Relaxed structures from a DFT study of a Si vacancy near the interface of SiO2 on 4H-SiC(1-100)

They can include metastable forms and reference structures, such as a clean host or a free molecule. Learned potentials proposed many of the starting structures, and made any amorphous part.

A periodic cell (C80H4O69Si111, charge -1, net moment 3 μB), relaxed in r2SCAN:
264
Lattice="12.3112 0 0 0 10.0772 0 -0.1149 0.7693 25.09" pbc="T T T"
Si 7.64 5.161 0.198
Si 4.545 5.27 0.181
C 7.776 7.066 0.215
C 1.504 7.177 0.249
C 4.625 7.185 0.165
H 3.046 10.024 0.185
Si 1.492 5.286 0.322
Si 10.762 5.138 0.361
C 10.755 7.03 0.383
Si 3.04 2.774 1.127
C 9.167 4.535 1.137
C 6.092 4.571 1.06
Si 3.072 7.755 1.144
Si 6.183 7.766 1.075
Si -0.004 2.643 1.17
Si 6.112 2.686 1.15
Si 9.199 2.691 1.239
C 0.003 4.529 1.179
C 3.051 4.668 1.185
Si 9.227 7.752 1.216
Si 12.293 7.753 1.201
C 3.057 9.623 1.207
C 6.183 9.649 1.173
C 9.206 9.648 1.191
C 12.246 9.631 1.204
Si 4.605 0.196 2.035
C 1.542 2.076 2.032
C 4.565 2.095 2.008
Si 1.511 0.184 2.058
Si 7.679 0.184 2.108
Si 10.736 0.179 2.114
C 7.648 2.082 2.081
C 10.755 2.075 2.081
Si 6.129 5.213 2.892
Si 9.197 5.209 2.931
C 3.071 7.13 2.922
C 6.172 7.112 2.874
Si -0.014 5.194 2.961
Si 3.061 5.242 2.953
C -0.013 7.094 2.954
C 9.222 7.104 2.96
Si 1.523 2.694 3.823
Si 4.582 2.703 3.807
Si 7.667 2.705 3.846
Si 10.758 2.699 3.849
C 1.53 4.581 3.835
C 4.601 4.593 3.809
C 7.661 4.593 3.817
C 10.741 4.586 3.825
Si 1.524 7.734 3.844
Si 4.619 7.745 3.796
Si 7.693 7.731 3.847
C 1.509 9.622 3.832
C 4.607 9.634 3.812
Si 10.765 7.726 3.869
C 7.682 9.62 3.862
C 10.743 9.614 3.864
Si 3.055 0.172 4.71
Si 6.134 0.182 4.72
Si 12.285 0.164 4.744
C -0.018 2.065 4.709
C 3.056 2.068 4.701
C 6.123 2.077 4.698
C 9.213 2.083 4.734
Si 9.217 0.181 4.752
Si 1.521 5.206 5.614
Si 4.602 5.221 5.591
Si 7.683 5.227 5.611
Si 10.762 5.229 5.614
C 1.542 7.093 5.602
C 4.621 7.118 5.577
C 7.707 7.118 5.641
C 10.765 7.112 5.628
Si -0.025 2.688 6.492
Si 3.049 2.693 6.475
Si 6.13 2.704 6.469
Si 9.225 2.706 6.518
C -0.021 4.568 6.483
C 3.069 4.579 6.492
C 6.134 4.59 6.473
C 9.226 4.611 6.512
Si 3.068 7.723 6.488
Si 6.151 7.743 6.488
C 3.049 9.616 6.485
C 6.135 9.631 6.489
C 9.212 9.633 6.515
C 12.278 9.613 6.508
Si 0.02 7.687 6.598
Si 9.267 7.755 6.554
C 4.595 2.071 7.332
C 10.758 2.05 7.416
C 1.508 2.06 7.353
C 7.668 2.084 7.363
Si 1.496 10.24 7.382
Si 10.751 10.201 7.427
Si 4.586 10.253 7.361
Si 7.671 10.267 7.384
Si 6.134 5.23 8.241
Si 3.064 5.209 8.281
Si -0.008 5.329 8.252
Si 9.259 5.285 8.299
C 3.085 7.096 8.262
C 6.159 7.121 8.254
C 9.327 7.226 8.414
Si 1.481 2.685 9.116
Si 4.59 2.704 9.085
Si 7.669 2.725 9.127
C 1.505 4.567 9.139
C 7.676 4.621 9.1
Si 1.449 7.687 9.058
Si 4.615 7.73 9.143
C 4.584 9.615 9.128
Si 10.761 2.729 9.174
C 4.62 4.592 9.171
C 10.755 4.621 9.187
Si 7.673 7.773 9.177
C 10.684 9.45 9.21
C 1.481 9.612 9.156
C 7.657 9.651 9.159
C 10.348 7.913 9.397
C 3.05 2.038 9.911
C 6.109 2.083 9.967
C 9.201 2.088 10.02
Si 3.033 10.213 10.005
Si 6.108 10.277 10.003
C -0.036 2.061 10.085
Si 12.253 10.21 10.067
Si 9.193 10.275 10.057
Si 7.632 5.255 10.846
C 10.646 7.253 10.794
Si 1.469 5.244 10.887
Si 10.701 5.313 10.938
C 1.492 7.128 10.916
C 4.644 7.121 10.931
Si 4.632 5.229 10.98
C 7.647 7.151 10.953
Si 3.017 2.708 11.597
Si 6.051 2.691 11.718
C 3.015 4.597 11.74
Si 12.227 7.778 11.707
Si 9.203 2.71 11.786
C 9.118 4.593 11.757
Si 3.073 7.706 11.755
Si 6.142 7.815 11.84
C 3.052 9.576 11.794
C 6.115 9.692 11.775
Si -0.043 2.757 11.888
C 6.194 4.563 11.862
C 12.232 4.66 11.876
Si 9.144 7.844 11.864
C -0.043 9.628 11.879
C 9.192 9.716 11.851
C 1.583 2.062 12.629
C 4.492 2.107 12.596
C 7.593 2.138 12.634
C 10.72 2.099 12.709
Si 1.543 10.228 12.672
Si 4.563 10.29 12.655
Si 7.627 10.35 12.683
Si 10.742 10.303 12.784
O 8.697 4.963 13.142
O 3.275 6.947 13.223
O 12.047 7.087 13.198
Si 2.95 5.362 13.433
Si 7.152 4.467 13.514
O 6.356 7.511 13.475
O 8.954 7.581 13.506
Si 0.013 5.516 13.55
H 10.668 2.496 13.732
O 2.077 2.549 13.934
O 7.307 2.858 13.892
Si 3.721 2.8 14.114
O 1.502 5.326 14.146
H 4.596 9.837 14.062
O 1.702 9.739 14.217
O 7.588 9.737 14.202
O 3.943 4.427 14.339
Si 7.636 8.106 14.334
O 10.803 9.852 14.367
O 11.354 5.079 14.774
O 6.642 5.14 14.861
O 4.147 2.092 15.481
Si 1.744 9.007 15.649
O 2.78 7.751 15.736
O 7.639 7.819 15.932
O 0.221 8.513 15.94
Si 11.177 9.416 15.882
Si 11.316 4.68 16.337
O 11.012 3.09 16.445
Si 6.095 5.17 16.374
O 5.065 6.422 16.457
O 9.949 8.681 16.605
O 11.524 0.609 16.809
Si 3.975 7.54 16.822
O 2.256 10.098 16.753
Si 4.17 2.854 16.905
O 5.469 3.788 16.94
O 2.942 3.891 17.096
O 0.426 4.939 17.118
O 10.099 5.444 17.065
O 4.61 9.042 17.087
Si 8.499 8.352 17.235
O 7.394 5.273 17.285
Si 11.696 2.036 17.464
O 0.933 2.438 17.708
Si 3.569 10.162 17.714
Si 1.514 3.949 17.828
O 4.147 1.588 17.927
Si 8.786 5.533 18.007
O 7.773 9.639 17.966
O 3.245 7.117 18.214
O 8.674 7.143 18.341
O 11.035 2.149 18.929
O 8.892 4.366 19.15
O 3.181 9.605 19.192
O 1.788 4.359 19.366
Si 8.02 10.204 19.501
Si 3.333 8.025 19.556
O 9.594 9.794 19.624
O 7.891 1.789 19.784
O 4.818 7.784 20.141
Si 8.562 3.253 20.318
O 11.699 8.165 20.354
Si 11.285 2.167 20.531
O 2.088 7.61 20.475
O 7.016 9.316 20.475
Si 10.675 9.38 20.75
Si 1.206 4.35 20.875
O 11.541 0.649 21.045
O 0.205 3.087 21.015
O 9.909 2.796 21.1
O 0.387 5.745 21.073
Si 0.615 7.352 21.081
Si 6.11 8.068 21.069
O 6.932 6.673 21.236
O 7.785 4.183 21.436
O 2.443 4.154 21.938
O 9.68 8.983 21.951
Si 7.805 5.652 22.166
O 9.245 6.434 22.34
O 5.49 8.337 22.53
O 0.626 7.906 22.584
Si 9.381 7.895 23.077
O 2.946 8.96 23.127
Si 2.753 4.508 23.493
Si 4.485 8.922 23.63
O 7.323 5.471 23.716
Si 1.416 8.79 23.664
O 0.779 10.303 23.696
O 4.98 10.488 23.748
O 4.107 5.417 23.753
O 7.658 0.891 23.868
O 10.503 0.864 23.899
O 1.468 5.423 23.905
O 8.001 8.236 23.906
H 10.699 5.496 24.038
O 10.657 8.123 24.053
Si 11.991 1.032 24.581
Si 6.185 1.109 24.571
Si 9.081 1.199 24.617
O 2.868 3.258 24.562
O -0.086 2.651 24.773
O 5.975 2.72 24.757
O 9.088 2.822 24.824

A periodic cell (C80H4O69Si111, charge +2), relaxed in HSE06:
264
Lattice="12.3112 0 0 0 10.0772 0 -0.1149 0.7693 25.09" pbc="T T T"
Si 7.644 5.161 0.195
Si 4.549 5.271 0.178
C 7.789 7.065 0.224
C 4.635 7.184 0.173
H 3.054 10.018 0.191
Si 1.501 5.285 0.324
C 1.511 7.174 0.259
Si 10.767 5.136 0.366
C 10.762 7.028 0.388
Si 3.048 2.778 1.121
C 6.097 4.571 1.069
Si 3.083 7.752 1.131
Si 6.193 7.764 1.068
Si 0.003 2.641 1.172
Si 6.118 2.686 1.15
Si 9.204 2.69 1.245
C 0.009 4.527 1.192
C 9.172 4.535 1.151
C 3.057 4.669 1.195
Si 9.239 7.75 1.222
Si 12.302 7.751 1.192
C 3.064 9.62 1.215
C 6.19 9.648 1.18
C 9.213 9.645 1.207
C 12.253 9.629 1.217
Si 1.518 0.186 2.045
Si 4.615 0.197 2.025
C 1.55 2.076 2.041
C 4.57 2.094 2.012
Si 7.684 0.184 2.102
Si 10.742 0.178 2.107
C 7.653 2.08 2.09
C 10.763 2.072 2.095
Si 3.072 5.24 2.946
Si 6.135 5.211 2.88
Si 9.2 5.203 2.926
C 3.084 7.128 2.929
C 6.185 7.111 2.881
Si -0.007 5.189 2.952
C -0.004 7.091 2.967
C 9.24 7.099 2.988
Si 1.536 2.691 3.811
Si 4.591 2.702 3.792
Si 7.668 2.706 3.837
Si 10.758 2.696 3.843
C 1.534 4.58 3.842
C 4.609 4.592 3.812
C 7.667 4.594 3.823
C 10.749 4.585 3.835
Si 1.544 7.739 3.807
Si 4.636 7.746 3.781
Si 7.699 7.733 3.839
C 1.517 9.623 3.837
C 4.615 9.633 3.813
Si 10.778 7.728 3.853
C 7.688 9.62 3.866
C 10.751 9.611 3.878
Si -0.016 0.166 4.72
Si 3.07 0.176 4.691
Si 6.139 0.185 4.707
Si 9.215 0.187 4.736
C -0.012 2.064 4.722
C 3.064 2.069 4.7
C 6.128 2.077 4.698
C 9.217 2.085 4.738
Si 1.544 5.199 5.596
Si 4.615 5.218 5.575
Si 7.681 5.224 5.598
Si 10.75 5.212 5.599
C 1.562 7.094 5.604
C 4.637 7.115 5.575
C 7.721 7.116 5.649
C 10.787 7.102 5.68
Si 0.047 7.726 6.449
Si -0.022 2.668 6.483
Si 3.063 2.691 6.457
Si 6.133 2.703 6.454
Si 9.219 2.701 6.507
C -0.02 4.586 6.484
C 3.076 4.581 6.49
C 6.139 4.59 6.472
C 9.227 4.617 6.517
Si 3.106 7.736 6.461
Si 6.161 7.747 6.475
Si 9.253 7.776 6.546
C -0.022 9.589 6.533
C 3.059 9.62 6.477
C 6.14 9.631 6.486
C 9.209 9.638 6.51
C 1.511 2.061 7.347
C 4.599 2.073 7.326
Si 4.596 10.259 7.348
C 10.762 2.039 7.413
C 7.67 2.085 7.359
Si 10.731 10.195 7.41
Si 1.522 10.251 7.36
Si 7.664 10.275 7.37
Si -0.002 5.158 8.243
Si 6.135 5.22 8.23
C 3.089 7.096 8.243
C 6.173 7.116 8.247
Si 3.083 5.201 8.263
Si 9.24 5.269 8.295
C 9.378 7.239 8.427
Si 1.48 2.662 9.107
Si 4.591 2.702 9.072
Si 7.662 2.719 9.115
C 1.504 4.58 9.132
C 7.677 4.619 9.098
Si 1.554 7.716 9.092
Si 4.635 7.736 9.146
C 1.458 9.589 9.124
C 4.581 9.615 9.116
Si 10.762 2.701 9.166
C 4.618 4.592 9.166
C 10.762 4.633 9.174
Si 7.646 7.786 9.197
C 10.685 9.389 9.197
C 7.656 9.652 9.15
C 10.321 7.92 9.39
C 3.04 2.037 9.897
C 6.106 2.085 9.957
C 9.209 2.084 10.006
Si 3.039 10.215 9.998
Si 6.1 10.283 10
C -0.038 2.048 10.076
Si 12.247 10.201 10.086
Si 9.162 10.279 10.068
C 10.634 7.269 10.724
Si 7.615 5.245 10.845
Si 1.454 5.227 10.897
Si 10.68 5.3 10.943
C 1.45 7.119 10.856
C 4.639 7.121 10.921
C 7.637 7.149 10.945
Si 4.627 5.225 10.978
Si 3.01 2.705 11.596
Si 6.043 2.692 11.714
C 3.001 4.599 11.718
Si 3.071 7.713 11.735
Si 12.204 7.796 11.698
Si 9.198 2.704 11.788
C 9.102 4.595 11.755
C 3.039 9.578 11.769
C 6.109 9.696 11.761
C 9.189 9.722 11.839
Si -0.048 2.748 11.892
C 6.185 4.563 11.85
C 12.214 4.661 11.861
Si 6.132 7.824 11.851
Si 9.097 7.866 11.868
C -0.047 9.633 11.878
C 1.581 2.067 12.63
C 4.481 2.111 12.581
C 7.586 2.144 12.626
Si 4.555 10.297 12.647
C 10.715 2.1 12.704
Si 1.545 10.231 12.69
Si 7.612 10.357 12.683
Si 10.738 10.307 12.806
O 8.688 4.958 13.111
O 12.005 7.068 13.145
O 3.21 6.951 13.179
Si 2.924 5.361 13.423
Si 7.146 4.466 13.518
O 6.365 7.521 13.464
O 8.95 7.577 13.478
Si -0.019 5.51 13.561
H 10.666 2.498 13.727
O 2.072 2.569 13.899
O 7.311 2.855 13.861
H 4.587 9.833 14.046
Si 3.713 2.812 14.117
O 1.477 5.33 14.114
O 1.728 9.722 14.206
O 7.594 9.735 14.182
O 3.931 4.44 14.3
Si 7.64 8.109 14.346
O 10.803 9.839 14.359
O 6.616 5.142 14.838
O 11.336 5.077 14.773
O 4.152 2.109 15.466
O 2.795 7.745 15.726
Si 1.762 9.001 15.663
O 7.659 7.83 15.924
O 0.231 8.519 15.909
Si 11.186 9.416 15.895
O 11.023 3.086 16.433
Si 11.325 4.673 16.354
Si 6.101 5.173 16.378
O 5.073 6.422 16.448
O 9.954 8.679 16.593
O 2.277 10.095 16.743
O 11.536 0.618 16.783
Si 3.985 7.537 16.83
Si 4.185 2.852 16.913
O 5.481 3.787 16.921
O 2.954 3.878 17.094
O 0.448 4.931 17.092
O 10.12 5.438 17.081
O 4.62 9.037 17.07
O 7.428 5.271 17.232
Si 8.512 8.356 17.251
Si 11.705 2.037 17.464
O 0.94 2.438 17.692
Si 3.59 10.153 17.713
Si 1.525 3.942 17.827
O 4.176 1.576 17.906
Si 8.794 5.524 18.006
O 7.785 9.638 17.968
O 3.257 7.122 18.215
O 8.677 7.134 18.329
O 11.047 2.138 18.923
O 8.864 4.362 19.144
O 3.202 9.604 19.184
O 1.787 4.353 19.362
Si 8.014 10.207 19.51
Si 3.337 8.028 19.561
O 9.581 9.785 19.645
O 7.884 1.787 19.789
O 4.81 7.776 20.162
Si 8.551 3.251 20.317
O 11.695 8.174 20.374
Si 11.283 2.172 20.527
O 2.081 7.633 20.467
O 7.005 9.316 20.47
Si 10.671 9.386 20.764
Si 1.204 4.35 20.869
O 0.199 3.095 21.011
O 11.528 0.658 21.054
O 9.906 2.805 21.083
O 0.402 5.751 21.069
Si 0.617 7.357 21.077
Si 6.11 8.07 21.07
O 6.938 6.683 21.255
O 7.789 4.187 21.443
O 2.437 4.152 21.943
O 9.69 8.985 21.979
Si 7.803 5.65 22.169
O 9.239 6.431 22.378
O 5.505 8.35 22.539
O 0.64 7.895 22.591
Si 9.386 7.893 23.09
O 2.954 8.966 23.152
Si 2.753 4.503 23.488
Si 4.495 8.929 23.625
O 7.322 5.47 23.728
Si 1.422 8.787 23.657
O 0.786 10.297 23.717
O 4.103 5.412 23.768
O 4.981 10.491 23.77
O 7.666 0.894 23.888
O 10.509 0.859 23.923
O 1.471 5.411 23.925
H 10.702 5.484 24.048
O 8.025 8.246 23.953
O 10.66 8.109 24.079
Si 11.998 1.03 24.581
Si 6.191 1.113 24.57
Si 9.087 1.2 24.622
O 2.871 3.26 24.573
O -0.081 2.645 24.793
O 5.983 2.72 24.77
O 9.101 2.818 24.843

A periodic cell (C80H4O69Si111, charge +1, net moment 1 μB), relaxed in HSE06:
264
Lattice="12.3112 0 0 0 10.0772 0 -0.1149 0.7693 25.09" pbc="T T T"
Si 7.646 5.158 0.199
Si 4.551 5.267 0.182
C 7.791 7.062 0.227
C 4.637 7.18 0.174
H 3.055 10.015 0.192
Si 1.501 5.281 0.327
C 1.513 7.171 0.26
Si 10.768 5.133 0.37
C 10.764 7.024 0.39
Si 3.049 2.773 1.124
C 6.099 4.566 1.068
Si 3.084 7.748 1.137
Si 6.196 7.76 1.074
Si 0.004 2.636 1.176
Si 6.121 2.682 1.154
Si 9.206 2.685 1.249
C 0.01 4.522 1.192
C 9.173 4.53 1.152
C 3.058 4.665 1.194
Si 9.241 7.745 1.229
Si 12.303 7.747 1.199
C 3.066 9.616 1.216
C 6.193 9.643 1.183
C 9.215 9.64 1.21
C 12.255 9.624 1.219
Si 4.617 0.192 2.03
C 1.551 2.072 2.041
C 4.572 2.09 2.012
Si 1.52 0.18 2.051
Si 7.687 0.179 2.11
Si 10.744 0.173 2.116
C 7.655 2.076 2.09
C 10.765 2.067 2.095
Si 3.073 5.235 2.949
Si 6.138 5.207 2.884
Si 9.202 5.199 2.931
C 3.085 7.123 2.928
C 6.188 7.106 2.881
Si -0.006 5.185 2.957
C -0.001 7.086 2.966
C 9.242 7.094 2.99
Si 1.536 2.685 3.816
Si 4.593 2.698 3.797
Si 7.671 2.7 3.843
Si 10.759 2.689 3.848
C 1.536 4.575 3.841
C 4.61 4.588 3.81
C 7.668 4.588 3.822
C 10.751 4.579 3.833
Si 1.544 7.734 3.815
Si 4.637 7.742 3.785
Si 7.702 7.727 3.849
C 1.52 9.618 3.837
C 4.618 9.629 3.812
Si 10.782 7.721 3.866
C 7.691 9.614 3.869
C 10.754 9.606 3.879
Si -0.015 0.156 4.731
Si 3.071 0.172 4.696
Si 6.142 0.18 4.714
C -0.01 2.057 4.722
C 3.066 2.065 4.699
C 6.13 2.072 4.697
C 9.219 2.077 4.737
Si 9.22 0.177 4.75
Si 1.544 5.197 5.598
Si 4.617 5.216 5.578
Si 7.684 5.22 5.603
Si 10.749 5.209 5.602
C 1.563 7.09 5.602
C 4.638 7.113 5.571
C 7.721 7.112 5.647
C 10.791 7.098 5.678
Si -0.024 2.667 6.487
Si 3.063 2.688 6.46
Si 6.137 2.7 6.458
Si 9.222 2.698 6.51
C -0.018 4.582 6.48
C 3.077 4.577 6.487
C 6.139 4.587 6.47
C 9.228 4.607 6.511
Si 0.049 7.709 6.477
Si 3.106 7.732 6.462
Si 6.162 7.743 6.483
C -0.019 9.582 6.533
C 3.062 9.617 6.475
C 6.143 9.628 6.486
C 9.217 9.631 6.516
Si 9.256 7.759 6.568
C 1.512 2.058 7.344
C 4.6 2.07 7.324
C 10.764 2.043 7.412
C 7.671 2.083 7.357
Si 1.521 10.246 7.362
Si 10.739 10.194 7.435
Si 4.599 10.255 7.35
Si 7.671 10.269 7.38
Si -0.005 5.173 8.239
Si 6.135 5.227 8.232
C 3.084 7.095 8.24
C 6.157 7.118 8.248
Si 3.082 5.202 8.263
Si 9.241 5.29 8.287
C 9.327 7.228 8.416
Si 1.476 2.665 9.106
Si 4.592 2.7 9.071
Si 7.665 2.726 9.116
C 1.502 4.581 9.126
C 7.676 4.622 9.091
Si 1.548 7.715 9.085
Si 4.633 7.735 9.141
C 1.462 9.588 9.121
C 4.581 9.615 9.115
Si 10.757 2.712 9.169
C 4.616 4.591 9.162
C 10.762 4.644 9.173
Si 7.667 7.777 9.18
C 10.674 9.445 9.209
C 7.655 9.654 9.151
C 10.326 7.921 9.401
C 3.038 2.035 9.892
C 6.105 2.085 9.952
C 9.201 2.099 10.007
Si 3.039 10.211 9.993
Si 6.108 10.281 9.995
C -0.037 2.055 10.073
Si 12.233 10.203 10.068
Si 9.183 10.279 10.055
Si 7.622 5.255 10.838
C 1.452 7.117 10.848
C 10.626 7.258 10.781
Si 1.453 5.227 10.892
Si 10.687 5.319 10.948
C 4.637 7.12 10.918
C 7.636 7.152 10.942
Si 4.63 5.226 10.973
Si 3.01 2.702 11.59
Si 6.046 2.692 11.706
C 3.003 4.595 11.713
Si 3.068 7.709 11.726
Si 12.196 7.783 11.696
Si 9.197 2.711 11.78
C 6.187 4.563 11.843
C 9.107 4.596 11.753
Si 6.138 7.824 11.839
C 3.038 9.574 11.766
C 6.106 9.698 11.757
C 9.184 9.725 11.839
Si -0.046 2.749 11.888
C 12.221 4.658 11.865
Si 9.121 7.856 11.859
C -0.049 9.628 11.868
C 1.582 2.062 12.625
C 4.484 2.108 12.573
C 7.587 2.147 12.622
Si 4.556 10.294 12.638
C 10.716 2.1 12.697
Si 1.538 10.226 12.675
Si 7.617 10.358 12.672
Si 10.732 10.304 12.787
O 8.686 4.968 13.11
O 3.198 6.945 13.175
O 12.059 7.074 13.167
Si 2.927 5.353 13.415
Si 7.147 4.47 13.504
O 6.35 7.529 13.462
O 8.936 7.592 13.486
Si -0.001 5.509 13.559
H 10.666 2.495 13.72
O 2.078 2.556 13.899
O 7.308 2.861 13.857
H 4.58 9.837 14.04
Si 3.718 2.806 14.104
O 1.489 5.302 14.127
O 1.722 9.724 14.199
O 7.576 9.749 14.181
O 3.938 4.434 14.295
Si 7.629 8.122 14.333
O 10.807 9.847 14.353
O 6.614 5.143 14.831
O 11.346 5.085 14.776
O 4.155 2.11 15.461
O 2.79 7.748 15.726
Si 1.757 9.006 15.65
O 7.644 7.844 15.92
O 0.228 8.527 15.917
Si 11.181 9.422 15.881
Si 11.328 4.68 16.349
O 11.022 3.094 16.437
Si 6.1 5.174 16.363
O 5.07 6.422 16.446
O 9.951 8.688 16.591
O 2.277 10.099 16.736
O 11.527 0.622 16.783
Si 3.983 7.54 16.822
Si 4.186 2.854 16.901
O 5.48 3.792 16.921
O 2.953 3.878 17.093
O 0.447 4.934 17.102
O 10.123 5.444 17.082
O 4.62 9.038 17.066
O 7.426 5.272 17.225
Si 8.505 8.362 17.236
Si 11.703 2.039 17.459
O 0.938 2.438 17.695
Si 3.589 10.158 17.702
Si 1.525 3.942 17.826
O 4.176 1.579 17.9
Si 8.791 5.532 17.996
O 7.785 9.644 17.969
O 3.259 7.126 18.212
O 8.671 7.141 18.32
O 11.046 2.141 18.922
O 8.86 4.37 19.14
O 3.202 9.611 19.176
O 1.793 4.35 19.362
Si 8.014 10.211 19.508
Si 3.34 8.035 19.553
O 9.581 9.79 19.65
O 7.885 1.792 19.788
O 4.812 7.784 20.158
Si 8.551 3.259 20.311
O 11.7 8.181 20.376
Si 11.282 2.177 20.524
O 2.085 7.642 20.463
O 7.006 9.321 20.472
Si 10.672 9.391 20.767
Si 1.208 4.353 20.868
O 0.198 3.101 21.009
O 11.527 0.665 21.056
O 9.906 2.814 21.079
O 0.408 5.756 21.063
Si 0.623 7.363 21.077
Si 6.109 8.074 21.07
O 6.937 6.686 21.254
O 7.787 4.192 21.439
O 2.437 4.153 21.945
O 9.693 8.985 21.981
Si 7.803 5.654 22.169
O 9.241 6.434 22.371
O 5.502 8.35 22.538
O 0.646 7.896 22.591
Si 9.389 7.892 23.093
O 2.956 8.967 23.154
Si 2.753 4.503 23.492
Si 4.496 8.927 23.632
O 7.326 5.471 23.727
Si 1.425 8.785 23.664
O 0.785 10.294 23.717
O 4.104 5.411 23.767
O 4.987 10.488 23.771
O 7.669 0.89 23.891
O 10.511 0.855 23.926
O 1.472 5.412 23.924
O 8.026 8.24 23.952
H 10.701 5.486 24.05
O 10.663 8.104 24.079
Si 11.998 1.025 24.588
Si 6.195 1.109 24.577
Si 9.089 1.195 24.629
O 2.872 3.258 24.572
O -0.079 2.641 24.793
O 5.986 2.716 24.771
O 9.102 2.814 24.844
